Crystal & Symmetry & Theory & Reflectivity for light of wavelength 450 nm [%] & Reflectivity for light of wavelength 550 nm [%] & Reflectivity for light of wavelength 633 nm [%] & Reflectivity for light of wavelength 650 nm [%] \\
\hline
CuBSe2 & C2/m & r2SCAN & 17 & 18 & 38 & 40 \\
MnNi$_{3}$Al$_{2}$ & P-3m1, trigonal & r2SCAN & 44 & 52 & 54 & 54 \\
Mg2AgZn & P4/mmm & r2SCAN & 83 & 85 & 85 & 85 \\
actinium & Fm-3m, cubic & r2SCAN & 63 & 57 & 61 & 63 \\
ScMg$_{3}$ & Fm-3m, cubic & r2SCAN & 57 & 57 & 66 & 65 \\
La2MgPt3Si4 & P-4m2 & r2SCAN & 42 & 45 & 44 & 43 \\
PuRu3C & Pm-3m & r2SCAN & 46 & 53 & 54 & 53 \\
Ca$_{2}$LaSb$_{2}$ & P-3m1, trigonal & r²SCAN+rVV10 & 30 & 37 & 31 & 30 \\
Ti$_{2}$MnPtC & P4/mmm, tetragonal & r2SCAN & 45 & 50 & 45 & 45 \\
Sc$_{4}$PdAu$_{3}$ & Pmmm, orthorhombic & r2SCAN & 25 & 32 & 53 & 56 \\
ordered Mg$_{1.5}$Zn$_{3.5}$Pd & R-3m, rhombohedral & r2SCAN & 66 & 72 & 75 & 75 \\
full-Heusler LuNi$_{2}$Sn & - & r2SCAN & 40 & 51 & 59 & 60 \\